[PET-OMat-S+D3(BJ) (machine-learned potential)] CsKLaBiS4 [P2/m] (remark: without LO-TO splitting): highest optical phonon frequency at Γ = 266 cm⁻¹
[DFT-LDA] AuSnZn₂ [P4/mmm] (remark: without LO-TO splitting): highest optical phonon frequency at Γ = 162 cm⁻¹
[EAM (force field)] AlCuMg₂ [P6₃/mmc] (remark: without LO-TO splitting): highest optical phonon frequency at Γ = 306 cm⁻¹
[SevenNet-l3i5+D3(BJ) (machine-learned potential)] Br₆C₁₈ [Fdd2], under 1.5 GPa pressure (remark: without LO-TO splitting): highest optical phonon frequency at Γ = 2125 cm⁻¹
[SevenNet-l3i5+D3(BJ) (machine-learned potential)] CBr2OS [P21/c] (remark: doubtful: it relaxed to a cell whose proportions differ from the given one's by over 8%; without LO-TO splitting): highest optical phonon frequency at Γ = 1780 cm⁻¹
[DFT-LDA] Pb2ZrO2Se2 [I4/mmm] (remark: without LO-TO splitting): highest optical phonon frequency at Γ = 434 cm⁻¹
[SevenNet-0 (machine-learned potential)] Ga₃N₇PSc₅ [P3m1] (remark: without LO-TO splitting): highest optical phonon frequency at Γ = 653 cm⁻¹
[PET-OMAD-S (machine-learned potential)] Se₃Sn₂Sr [Immm] (remark: without LO-TO splitting): highest optical phonon frequency at Γ = 173 cm⁻¹